DFT results

BEEF-vdW on rescaled rev-vdW-DF2 geometries predicts that a tetragonal WSi₂(112) slab with one atom of its terminating Si plane replaced by I (I shifts off the site during geometry optimization) (remark: the same calculation in rev-vdW-DF2 missed its lab check on pure metals) has an E_sub (I from HI(g) − ½H₂(g), Si to Si(s)) of -0.73 eV and a ΔE_seg (this site minus the equivalent site at 4.4 Å depth) of -5.23 eV.
r2SCAN-D4/SMD//B3LYP-D4 predicts that Ge–O bond cleavage in Ge(OH)₃-OGe(OH)₃ (a cluster model of GeO₂) by NH₃ in aqueous solution (plus 3 explicit H2O, etchant conc. 1 M, proceeding associatively) (remark: this method missed its lab check) has a Gibbs free energy of the third intermediate (adduct) relative to the separated reactants at 25 °C of 24.6 kJ/mol, a ΔG(isolated reactants → Ge–O cleavage TS4) at 25 °C of 27.0 kJ/mol and a Gibbs free energy of the product complex relative to the separated reactants at 25 °C of -2.4 kJ/mol.
r2SCAN+rVV10//rev-vdW-DF2 gives the reaction cyclo[C(CH2CH3)CH2CH2CHCH]* → EtCpH* + H* on Al/Ni-terminated NiAl(110) (EtCpH: 1-ethylcyclopentadiene) (remark: not checked against measurements) a reaction energy for separately adsorbed reactants and products of -0.20 eV.
DFT-HSE06 gives In_{Ca} in fluorite calcium difluoride (remark: a charge may not be stable; the host's gap may be too narrow; this method missed its lab check) a transition level (1-/3-) above Ev of 9.23 eV and a transition level (1-/3-) below Ec of 0.21 eV.
DFT-r2SCAN gives O_{N} in hexagonal boron nitride (at the measured lattice, charge +1, atom: N with 3 B at 1.41 to 1.47 Å, 2.5 Å from the defect) a N Bader charge q (ground state) of -2.22 e and a defect-induced change in the Bader charge on nitrogen of 0.00 e.
BEEF-vdW on rescaled rev-vdW-DF2 geometries gives a substitutional Ti atom in the top layer of Ir(100) (remark: the same calculation in rev-vdW-DF2 missed its lab check on pure metals; the real surface reconstructs, unlike this one) a substitution energy of Ti for Ir relative to bulk Ti and bulk Ir of -2.14 eV and a ΔE_seg (this site minus the equivalent site at 3.8 Å depth) of 0.18 eV.
scalar-relativistic r2SCAN gives the Br + Rh system (two neutral atoms in free space) (collision: head-on, energy: CM frame, electronic state: lowest found) (remark: not checked against measurements) a minimum internuclear distance at a collision energy of 1000 eV of 0.643 Å and a minimum internuclear distance at a collision energy of 3000 eV of 0.4625 Å.
HSE06 on r2SCAN geometries predicts that an O atom (bonded to 2 In and 1 Ga; to 2 In and 2 Ga without the defect; 3.34 Å from the defect) at an O vacancy (charge +2; the missing O was bonded to 1 In, 2 Ga and 1 Zn; nearest metals Ga at 2.4 Å, Zn at 2.5 Å, In at 2.5 Å, Ga at 2.8 Å and Ga at 3.6 Å) in amorphous In-Ga-Zn oxide (In:Ga:Zn = 1:2:1) (remark: such values missed their lab check; a learned potential made the glass) has a C_Q (e²qQ/h) of ¹⁷O of -1.93 MHz.
r2SCAN with semicore states gives an In atom (bonded to 5 O at 2.04 to 2.42 Å) in amorphous 2:1:1 indium-gallium-zinc oxide (defect-free quenched configuration #6) (remark: such values missed their lab check, which had only other elements; a learned potential made the glass) a ¹¹⁵In nuclear quadrupole coupling constant (C_Q) of 253 MHz.
DFT-HSE06 gives Pt₃Ga [I4/mcm, no. 140] (DFT-r2SCAN optimised crystal structure) (remark: the lattice has imaginary phonons at 295 K in one or more functionals) a Fermi velocity averaged over the Fermi surface of 5.44 ×10⁵ m/s.
DD-r2SCAN predicts that interstitial N in bixbyite In2O3 [Ia-3] (in its lowest form at each charge) (remark: not checked against measurements) has a V_rel (q = +2, EF = VBM) of 11.8 Å3 and a relaxation volume of the defect with charge +2, electron chemical potential at the CBM of 23.2 Å3.
rev-vdW-DF2//r2SCAN+rVV10 gives the reaction O-H* + MoOF4 → O-MoOF3* + HF on Cu₂O(100) with 5.6×10¹⁴ cm⁻² bridging OH (copper native oxide model) (cell footprint 1.43 nm²) (remark: not checked against measurements) a reaction energy to the adsorbed products, relative to the separated reactants of -0.90 eV, a net reaction energy with reactants and products at infinite separation of -0.55 eV and a by-product desorption energy of 0.35 eV.